Calculated properties

Pt3Si4 [C2/m], (20-3) surface by DFT (r2SCAN) -> surface formation energy 1.1 J m-2
HoBiS3 [R3c], (11-26) surface by DFT (r2SCAN) -> surface formation energy 0.6 J m-2
half-Heusler PdMgSb [F-43m], (3 1 1) slab by DFT (PBEsol) -> surface formation energy 1.1 J m-2
Pd₆Mg₂P [Immm], (1 0 3) slab by DFT (r2SCAN) -> surface formation energy 1.4 J m-2
Hf2InN [P63/mmc], (10-12) surface by DFT (r2SCAN) -> surface formation energy 1.7 J m-2
ZnPt₃Hf₂ [P-3m1], (0001) slab by DFT (r2SCAN) -> surface formation energy 1.3 J m-2
Cu2BeGeS4 [I-4], (123) surface by DFT (r2SCAN) (remark: may be polar) -> surface formation energy 0.7 J m-2
Bi₂BaO₆ [P-31m], (0001) slab by DFT (r2SCAN) (remark: perhaps lowered by a distortion) -> surface formation energy 1.5 J m-2
V₂Nb₂C₃ [C2/m], (1 0 1) slab by DFT (r2SCAN) -> surface formation energy 2.3 J m-2
Ta₃SiC [Cmcm], (1 3 1) slab by DFT (r2SCAN) -> surface formation energy 2.5 J m-2
Al₂Zn₄Sr₃ [C2/m], (4 0 -1) slab by DFT (r2SCAN) -> surface formation energy 0.7 J m-2
orthorhombic molybdenum digermanide, (1 0 2) slab by r2SCAN+rVV10 -> surface formation energy 1.9 J m-2
protoenstatite (magnesium metasilicate), (0 0 1) slab by DFT (r2SCAN) -> surface formation energy 1.3 J m-2
ZnMg₃Ca [P2₁/m], (1 0 0) slab by DFT (r2SCAN) -> surface formation energy 0.7 J m-2
Mg₂BiO₄ [Fd-3m], (3 1 1) slab by DFT (r2SCAN) -> surface formation energy 0.9 J m-2
Co₃Cr [P-6m2], (10-10) slab by DFT (r2SCAN) -> surface formation energy 2.1 J m-2
Pd3AgBi [P21/m], (10-1) surface by r2SCAN+rVV10 -> surface formation energy 1.3 J m-2
Rh₆PrGe₄ [P-6m2], (30-31) slab by DFT (r2SCAN) -> surface formation energy 1.8 J m-2
Al₂CoMn [I4/mmm], (1 1 2) slab by DFT (r2SCAN) -> surface formation energy 1.7 J m-2
NdScP₂O₈ [I-4m2], (3 1 0) slab by DFT (r2SCAN) -> surface formation energy 0.8 J m-2
Ag₄SO₄Te [P2₁3], (2 1 0) slab by DFT (r2SCAN) -> surface formation energy 0.4 J m-2
Hf₂Si (dihafnium silicide) [I4/mcm], (2 1 1) slab by r2SCAN+rVV10 -> surface formation energy 2.5 J m-2
Tl₄Pt₂Er₅ [Pbam], (2 1 0) slab by DFT (r2SCAN) -> surface formation energy 1.1 J m-2
Y₄AsS₃ [I4/mmm], (0 0 1) slab by DFT (r2SCAN) -> surface formation energy 0.7 J m-2
Ga₅RuMn₄ [P4/m], (1 0 0) slab by DFT (r2SCAN) -> surface formation energy 1.3 J m-2
NiCa₃Li [Pnma], (1 0 2) slab, spin-unpolarized by DFT (r2SCAN) -> surface formation energy 0.5 J m-2
GaZr₃C₂ [P6₃/mmc], (10-11) slab by DFT (r2SCAN) -> surface formation energy 2.1 J m-2
Ni₂Sc₆N [P2₁/c], (1 0 -4) slab, spin-unpolarized by DFT (r2SCAN) -> surface formation energy 1.4 J m-2
Cd₅Ag₅Sr₂ [Pmmm], (0 1 2) slab by DFT (r2SCAN) -> surface formation energy 0.8 J m-2
Cu₂Y₇Te₂ [Imm2], (0 1 3) slab by r2SCAN+rVV10 -> surface formation energy 1.1 J m-2
Ta4W [I4/m], (110) surface by r2SCAN+rVV10 -> surface formation energy 3.1 J m-2
Ti₂Bi₅O₁₂ [C2/m], (1 1 -2) slab by DFT (r2SCAN) -> surface formation energy 0.5 J m-2